First-principles data

When tungsten phosphide (WP) (P-6m2) is calculated with DFT (PBE), the N(E) within ~0.2 eV of EF is 0.398 states/eV per atom, the average Fermi velocity is 6.592 10⁵ m/s, the shear modulus (VRH average) is 141.3 GPa, the Young's modulus (Voigt–Reuss–Hill average) is 354.7 GPa, the elastic stiffness coefficient c11 is 368.4 GPa and the elastic stiffness coefficient c12 is 136.1 GPa.
We ran PET-OMat-S (machine-learned potential) on Ir2Cu (P4/mmm) and found that its shear modulus (VRH average) is 63.45 GPa, its Young's modulus (Voigt–Reuss–Hill average) is 173.0 GPa, its elastic stiffness coefficient c11 is 350.3 GPa, its elastic stiffness coefficient c12 is 94.49 GPa, its elastic stiffness coefficient c13 is 199.2 GPa and its elastic stiffness coefficient c33 is 217.6 GPa.
We ran PET-OMat-S (machine-learned potential) on SiFe2Al (Fm-3m) and found that its shear modulus (VRH average) is 113.3 GPa, its Young's modulus (Voigt–Reuss–Hill average) is 287.3 GPa, its elastic stiffness coefficient c11 is 366.2 GPa, its elastic stiffness coefficient c12 is 106.3 GPa, its elastic stiffness coefficient c13 is 144.4 GPa and its elastic stiffness coefficient c33 is 329.7 GPa.
We ran DFT (PBEsol) on CuFe2Se4 (Fd-3m) and found that its magnetic moment is 0.15 Bohr magnetons per atom.
We ran GFN1-xTB (tight binding) on InGa4N5 (R3m) and found that its average volume per atom is 13.7 Å^3/atom.
We ran DFT (PBE) on Ag2AlGaS4 (I-4) and found that its lowest q = 0 optical phonon frequency ν_opt (minus sign if imaginary) is 36.17 cm-1.
When Hf2ZrVO8 (Cmmm) (biaxial ε∥ = -1.2%, (001) plane) is calculated with hybrid DFT (HSE06), the calculated electronic band gap is 2.75 eV.
When TiSnSi2O8 (P3) (ordered P3 structure with 25% unlike-atom pairs) is calculated with MACE-MPA-0 (machine-learned potential), the average volume per atom is 19.5 Å^3/atom.
We ran DFT (PBEsol) on Sc3InGa2N6 (P3m1) and found that its harmonic mean of the directional hole effective masses is 0.624 mₑ, its shear modulus (VRH average) is 112.2 GPa, its Young's modulus (Voigt–Reuss–Hill average) is 285.9 GPa, its elastic stiffness coefficient c11 is 399.8 GPa and its elastic stiffness coefficient c12 is 136.2 GPa.
We ran AM05 on a free-standing 2D crystal of BiSb3S6 and found that its E_vac − E_VBM is 5.75 eV.
We ran DFT (PBE) on Zr4Co7Ge6 (Im-3m) (uniaxial strain ε = +3% along [001]) and found that its ρ is 8.119 g/cm^3, its average distance from each atom to its closest neighbor is 2.512 Å, its shortest center-to-vertex distance in the Ge coordination polyhedron is 2.416 Å, its longest Ge–X distance (X = first-shell neighbor) is 2.895 Å and its average strain perpendicular to the loading direction is -0.804 %.
We ran DFT (PBE) on rhombohedral AgBiSe2 (R-3m) (+1.6% biaxial strain in the (10-10) plane, other dimensions held) (remark: doubtful: the gap is so narrow that the bands may be crossed or inverted) and found that its calculated direct band gap is 0.843 eV.